Task: estimate the DFT-r2SCAN result for LaCu4P3 [P4/nmm].
Answer: λ⟨ω²⟩ 121 meV² and r2SCAN logarithmically averaged phonon energy ħω_log, with the spin-orbit coupling correction if any 17.2 meV